Formula  Space group  Method  Result  experiment
orthorhombic ordered Sn$_{0.75}$Ge$_{0.25}$O$_{2}$  Immm, No. 71  r2SCAN meta-GGA  mass density 6.77 g/cm³; formation energy ΔE$_{cp}$ relative to the most competing phases 35 meV/atom; crystal binding energy relative to isolated atoms 4.85 eV/atom  -
orthorhombic CuGaSnS$_{4}$  Imma, No. 74  r²SCAN+rVV10  mass density 4.73 g/cm³; formation energy ΔE$_{cp}$ relative to the most competing phases 36 meV/atom; crystal binding energy relative to isolated atoms 3.87 eV/atom  -
tetragonal Ag$_{2}$BiCuSe$_{4}$  I$\bar{4}$, No. 82  DFT (PBEsol)  mass density 6.49 g/cm³; formation energy ΔE$_{cp}$ relative to the most competing phases 97 meV/atom; total density of states (TDOS) at E$_{F}$ 0.55 per eV per atom  -
chalcopyrite zinc tin diphosphide  -  r2SCAN meta-GGA  mass density 4.52 g/cm³; formation energy ΔE$_{cp}$ relative to the most competing phases -26 meV/atom; crystal binding energy relative to isolated atoms 3.15 eV/atom  density = 4.52 g/cm³ (chalcopyrite, 298 K, X-ray)